Computed values

bare W(110), reaction Ru(PhEt)(Et-chd) → Ru(PhEt)* + Et-chd* (Ru(PhEt)(Et-chd) = (1-ethyl-1,4-cyclohexadiene)(ethylbenzene)ruthenium), 1.13 nm² cell by optB88-vdW//r²SCAN+rVV10 (remark: r2SCAN+rVV10 missed its lab check on barriers; crowded by its periodic images; from a constrained structure, not a true saddle; the adsorbed molecule has a nearly broken bond) -> activation barrier (from the adsorbed state) 0.56 eV
bare Mo(110), reaction Mo(PhEt)2 → C16H19Mo* + H* (by C-H scission; Mo(PhEt)2 = bis(ethylbenzene)molybdenum) at a full inhibitor layer of (dimethylamino)trimethylsilane (bound by SiMe3(NMe2) → SiC5H14N* + ½ H2; 2.0 per nm²), 1.54 nm² cell by rev-vdW-DF2//r²SCAN+rVV10 (remark: not checked against measurements; an unconfirmed saddle) -> activation barrier (from the adsorbed state) 1.36 eV
otherwise H-saturated Si(110), reaction H2Se(g) → SeH* + H* (dissociative adsorption) at two bonded surface atoms (bare Si and bare Si), surface supercell of 1.25 nm² by HSE06-D3(BJ)//r²SCAN+rVV10 with a CCSD(T) cluster correction (remark: r2SCAN+rVV10 missed its lab check on barriers) -> activation barrier (from the adsorbed state) 0.13 eV, transition-state energy (relative to the separated reactants) -0.68 eV, reverse barrier 2.25 eV
Cl-covered Si(001)-2×1, reaction Ge2H6(g) + Cl* → GeH3* + GeH3Cl(g) (exchange with a surface group; the two bonds swap partners) at a surface Ge atom next to Si, 2.36 nm² cell by HSE06-D3(BJ)//r²SCAN+rVV10 (remark: not checked against measurements; a lower path may exist) -> activation barrier (from the adsorbed state) 2.10 eV, transition-state energy (relative to the separated reactants) 1.79 eV, reverse barrier (from the adsorbed products) 2.14 eV
hydroxylated monoclinic HfO2(-111) surface with terminal and bridging OH densities of 2.3 and 2.3 nm⁻², respectively, reaction O-Hf(OMe)3* + H2O → O-Hf(OH)(OMe)2* + MeOH (co-reactant's ligand exchange; following O-H* + Hf(OMe)4 → O-Hf(OMe)3* + MeOH; the grafted Hf is bonded to two O of the surface), surface supercell of 1.31 nm² by rev-vdW-DF2//r²SCAN+rVV10 (remark: r2SCAN+rVV10 missed its lab check on barriers; the barrier may be largely the molecule's release from another site) -> activation barrier (from the adsorbed state) 1.03 eV, transition-state energy (relative to the separated reactants) -0.14 eV, reverse barrier (from the adsorbed products) 0.26 eV, overall barrier (largest rise from any state to a later one, desorption included) 1.31 eV
OH-terminated α-cristobalite SiO2(101), 4.9 single SiOH/nm², reaction O-InMe2* + O3 → O-InMe(CH2-OOOH)* (oxidant's insertion; following O-H* + InMe3 → O-InMe2* + CH4; the grafted In is bonded to one O and one OH of the surface), surface supercell of 1.63 nm² by r²SCAN+rVV10 (remark: not checked against measurements; an electron probably moves on adsorption; one determinant describes ozone poorly; the surface has already gained unpaired spins) -> activation barrier (from the adsorbed state) 1.09 eV, overall barrier (largest rise from any state to a later one) 1.09 eV
AlN(0001), with NH2 on three in four of the top Al atoms and NH3 on the rest, reaction N-H* + Ru(acac)3 → N-Ru(acac)2* + Hacac (Ru(acac)3 = tris(acetylacetonato)ruthenium), 1.00 nm² cell by r²SCAN+rVV10 (remark: this method missed its lab check on barriers; a higher saddle may lie on the way; crowded by its periodic images; the polar slab has an unscreened field) -> activation barrier (from the adsorbed state) 1.27 eV, transition-state energy (relative to the separated reactants) 0.38 eV
amorphous Si3N4 surface with 4.3 NH2 nm⁻² and 4.3 NH nm⁻², reaction N-H* + Ru(PhEt)(Et-chd) → N-Ru(Et-chd)(PhEt·H)* (Ru(PhEt)(Et-chd) = (1-ethyl-1,4-cyclohexadiene)(ethylbenzene)ruthenium) at a full inhibitor layer of acetic acid (bound by AcOH + NH2* → C2H3O2* + NH3; 4.3 per nm²), less one molecule per cell,, supercell area of 1.16 nm² by HSE06-D3(BJ)//r²SCAN+rVV10 (remark: not checked against measurements; a spectator ligand has slipped on or left its metal; an unconfirmed saddle; crowded by its periodic images; its edge-sharing tetrahedra may be unusually reactive; one patch of a glass that a learned potential made; the slab has a lower form) -> activation barrier (from the adsorbed state) 2.83 eV
otherwise H-passivated 4H-SiC(000-1) surface with bilayer-high steps, reaction N2(g) → N2* (addition to dangling bonds; one N atom bonds to each site) at two neighbouring atoms of a step's edge (bare Si and bare Si), surface supercell of 2.62 nm² by ωB97M-V//r²SCAN+rVV10 (remark: r2SCAN+rVV10 missed its lab check on barriers; a spin crossing wasn't calculated; its electronic state is in doubt) -> activation barrier (from the adsorbed state) 0.36 eV, reverse barrier 0.91 eV, overall barrier (largest rise from any state to a later one) 0.36 eV
H-precovered GaN(0001), reaction site excepted, reaction GaCl(g) + NH2* → NH(GaHCl)* (insertion in a surface bond) at a surface Ga atom, fractional H surface coverage 0.75, Ga-H at a neighbouring site, slab supercell with 1.05 nm² surface area per side by HSE06-D3(BJ)//r²SCAN+rVV10 (remark: not checked against measurements; the surface rearranged as it relaxed) -> activation barrier (from the adsorbed state) 3.07 eV, transition-state energy (relative to the separated reactants) 0.85 eV, reverse barrier 1.82 eV
phosphosilicate glass (PSG) with P:Si = 1:8 (Si32P4O74 model), reaction P-O + HCl → P-Cl + H-O of one molecule with one P-O bond, at the bond site of the lowest-energy saddle point identified by r²SCAN on r²SCAN+rVV10 geometries (remark: barely checked against measurements; the glass is a bond-switching model; probably about 0.2 eV too low, to judge by coupled cluster on molecules; a higher saddle may lie on the way) -> activation barrier (from the molecule's lowest state beside the bond) 1.55 eV
Ru(0001), with a quarter layer of O in hcp hollows (2×2), reaction Hf(NEtMe)4 → C12H31HfN4* + H* (by C-H scission, on the surface's metal atoms; Hf(NEtMe)4 = tetrakis(ethylmethylamido)hafnium), 1.01 nm² cell by r²SCAN+rVV10 (remark: this method missed its lab check on barriers; crowded by its periodic images) -> activation barrier (from the adsorbed state) 0.39 eV, transition-state energy (relative to the separated reactants) -2.73 eV
hydroxylated m-ZrO2(-111) with 4.5 bridging OH/nm², reaction Mo(CO)6 → Mo(CO)5* + CO, supercell area of 1.33 nm² by ωB97M-V//r²SCAN+rVV10 (remark: r2SCAN+rVV10 missed its lab check on barriers) -> activation barrier (from the adsorbed state) 1.13 eV, transition-state energy (relative to the separated reactants) 0.37 eV
a-Al2O3 with an OH site density of 7.2 sites/nm², reaction Ru(dmbd)(CO)3 → Ru(dmbd)(CO)2* + CO (Ru(dmbd)(CO)3 = tricarbonyl(2,3-dimethylbutadiene)ruthenium), supercell area of 1.11 nm² by HSE06-D3(BJ)//r²SCAN+rVV10 (remark: r2SCAN+rVV10 missed its lab check on barriers; one patch of a glass that a learned potential made; the slab has a lower form) -> activation barrier (from the adsorbed state) 1.63 eV, transition-state energy (relative to the separated reactants) 0.59 eV
amorphous MoO3 slab with a surface OH density of 4.1 per nm², modeling the native oxide on molybdenum, reaction OH* + BuSH → SBu* + H2O (BuSH = butanethiol), supercell area of 1.46 nm² by r²SCAN+rVV10 (remark: this method missed its lab check on barriers; one patch of a glass that a learned potential made) -> activation barrier (from the adsorbed state) 1.01 eV, transition-state energy (relative to the separated reactants) 0.12 eV
borosilicate glass with a 4:15 molar ratio of boron to silicon (model composition Si30B8O72), reaction B-O + H2O → B-OH + H-O of one molecule with one B-O bond, one representative bond, r = 1.37 Å, attacked atom B (neighbors O ×3), leaving atom O (neighbors B ×1, Si ×1, bond angle 130°) by r²SCAN+rVV10 (remark: barely checked against measurements; the glass is a bond-switching model; other bonds change too; probably about 0.2 eV too low, to judge by coupled cluster on molecules) -> activation barrier (from the molecule's lowest state beside the bond) 1.35 eV
bare InAs(110), reaction Al (adatom) + In (top layer) → Al (top layer) + In (adatom) (an adatom's exchange into the top layer), surface supercell of 1.57 nm² by RPBE//r²SCAN+rVV10 (remark: not checked against measurements; its electronic state is in doubt) -> activation barrier 0.57 eV, reverse barrier 1.49 eV
clean (111) surface of copper, reaction PhPO3H2 → C6H6O3P* + H* (by C-H scission; PhPO3H2 = phenylphosphonic acid), supercell area of 0.88 nm² by r²SCAN+rVV10 (remark: this method missed its lab check on barriers) -> activation barrier (from the adsorbed state) 1.66 eV, transition-state energy (relative to the separated reactants) 0.22 eV
adsorbate-free GaAs(110), etch step Cl2(g) → Cl (on 1 As) + Cl (on 1 Ga) (Cl2 breaking its Cl-Cl bond), cell area 1.35 nm² by rev-vdW-DF2//r²SCAN+rVV10 (remark: not checked against measurements; a barrierless path may exist) -> activation barrier (from the start of the path) 0.01 eV, transition-state energy (relative to the separated reactants) -0.74 eV, reverse barrier 1.92 eV
hydrogen-covered Si(001)-(2×1) surface, apart from the reaction site, with one gallium atom directly underneath that site, reaction B2H6(g) → BH3* + BH3(g) (dissociative adsorption) at the two atoms of one dimer (bare Si and bare Si), surface supercell of 2.36 nm² by RPBE//r²SCAN+rVV10 (remark: r2SCAN+rVV10 missed its lab check on barriers; a lower path may exist; no saddle was found) -> activation barrier (from the adsorbed state) 1.09 eV, overall barrier (largest rise from any state to a later one, desorption included) 1.29 eV
amorphous SiOCN containing 11 atomic percent hydrogen (modeled as Si40O40N18C10H14), reaction Si-N + H2O → Si-OH + H-N of one molecule with one Si-N bond, cleavage of one typical 1.76 Å bond between the attacked Si (bonded to 2 O, 2 N) and N (bonded to 3 Si, at 119° and 124° to the cleaved bond) by r²SCAN+rVV10 (remark: barely checked against measurements; the glass is a bond-switching model; probably about 0.2 eV too low, to judge by coupled cluster on molecules) -> activation barrier (from the molecule's lowest state beside the bond) 2.01 eV
α-AlF3(01-12) with one extra AlF3 formula unit, ligand transfer F* + Hacac → acac* + HF, which hands acac to the added Al atom (originally bonded to 5 F), cell area 1.92 nm² by ωB97M-V//r²SCAN+rVV10 (remark: r2SCAN+rVV10 missed its lab check on barriers; a higher saddle may lie on the way; a lower path may exist; the barrier may be largely the molecule's release from another site; the saddle may be that of another motion) -> activation barrier (from the adsorbed state) 1.79 eV, transition-state energy (relative to the separated reactants) -0.50 eV, reverse barrier (from the adsorbed products) 1.01 eV, overall barrier (largest rise from any state to a later one, desorption included) 1.79 eV
Ge(111)-Cl surface, reaction SiH4(g) + Cl* → SiH3* + HCl(g) (exchange with a surface group; the two bonds swap partners) at a surface Ge atom, surface supercell of 1.25 nm² by rev-vdW-DF2//r²SCAN+rVV10 (remark: not checked against measurements) -> activation barrier (from the adsorbed state) 2.27 eV, transition-state energy (relative to the separated reactants) 2.14 eV, reverse barrier (from the adsorbed products) 2.18 eV, overall barrier (largest rise from any state to a later one, desorption included) 2.27 eV
Ir(111) with its terrace covered by 1.0 F per nm², etch step *IrF3 + *F → IrF4(g) (the Ir is an adatom, and takes F from the terrace), cell area 1.02 nm² by r²SCAN+rVV10 (remark: not checked against measurements; a higher saddle may lie on the way; a structure isn't fully relaxed) -> activation barrier 0.78 eV, reverse barrier (from the adsorbed products) 0.25 eV
pristine C54-TiSi2(001), reaction RuCpEt(CO)2 → Ru(C5H5)(CO)2* + Et* (RuCpEt(CO)2 = dicarbonyl(cyclopentadienyl)(ethyl)ruthenium), supercell area of 1.57 nm² by optB88-vdW//r²SCAN+rVV10 (remark: r2SCAN+rVV10 missed its lab check on barriers; a higher saddle may lie on the way; includes a rearrangement of the surface; the adsorbed molecule has a nearly broken bond; the slab has a lower form) -> activation barrier (from the adsorbed state) 1.07 eV
clean (100) surface of TiN, reaction SiH3(nBu) → SiH2(nBu)* + H* (SiH3(nBu) = butylsilane), supercell area of 1.16 nm² by r²SCAN+rVV10 (remark: this method missed its lab check on barriers) -> activation barrier (from the adsorbed state) 1.08 eV, transition-state energy (relative to the separated reactants) -0.18 eV